Simulation summary

According to LDA, IrCoAl$_{2}$ in Fm$\bar{3}$m, No. 225 (+2% [111] uniaxial strain) has a calculated energy gap of 0.00 eV. At the MACE-MPA-0+D3(BJ) (machine-learned potential) level, ordered AlTe₀.₂₅Se₀.₂₅S₀.₅ in P3m1, No. 156 (remark: without LO-TO splitting) shows a maximum zone-center phonon frequency (no LO-TO splitting) of 402 cm⁻¹. According to PBEsol, TaOS in Pmn21 (at 6 GPa) has a calculated energy gap of 0.00 eV. According to PBEsol, Mn$_{2}$FeSSe$_{2}$ in P3m1, No. 156 has a volume of 15.7 Å³ per atom. According to PBEsol, Na$_{3}$Li$_{3}$P$_{2}$ in Pmmm, No. 47 has a volume of 25.4 Å³ per atom. According to r²SCAN, WMoSe$_{6}$ in P4/mmm, No. 123 (remark: doubtful) has an electronic density of states near the Fermi level (within about 0.2 eV) of 0.676 states/eV per atom. At the PBEsol level, PtNiGeSi in Pm, No. 6 shows a unit-cell edge length a of 5.421 Å, a lattice constant b of 3.498 Å, a c-axis lattice parameter of 5.909 Å, a mass density of 10.51 g/cm^3, a mean nearest-neighbour distance of 2.354 Å and a lattice angle β of the conventional cell of 90.13 °. According to r2SCAN+rVV10, CdGeO$_{2}$ in P4/nmm, No. 129 (at the lattice parameters of CdSnO$_{2}$) has an electron effective mass m* of 0.59 mₑ. According to PBE, LiCo$_{6}$P$_{4}$ in P$\bar{6}$m2, No. 187 (under biaxial strain of +1.5% in the (10$\bar{1}$0) plane) has a c-axis lattice parameter of 3.380 Å, a mass density of 6.408 g/cm^3, a mean nearest-neighbour distance of 2.261 Å, a shortest bond length from P to its first coordination sphere of 2.168 Å, a largest P–ligand distance in the first coordination shell of 2.338 Å and a strain perpendicular to the (10$\bar{1}$0) plane of -1.048 %. According to MACE-MPA-0 (machine-learned potential), CsBaBr$_{3}$ in Pnma, No. 62 has a bulk modulus B of 12 GPa. At the WC level, potassium hexabromoselenate in Fm$\bar{3}$m, No. 225 (under 2 GPa pressure) shows a calculated energy gap of 1.15 eV. According to SevenNet-l3i5+D3(BJ) (machine-learned potential), KH$_{2}$PO$_{3}$Se in Cm, No. 8 has a Hill shear modulus of 13.42 GPa, a Young's modulus E in the Hill approximation of 33.94 GPa, a ν$_{H}$ of 0.264, a polycrystalline longitudinal elastic wave velocity v$_{l}$ of 3.881 km/s, an isotropic aggregate V$_{S}$ of 2.197 km/s and a Debye temperature Θ$_{D}$ from the average sound velocity of 295.9 K.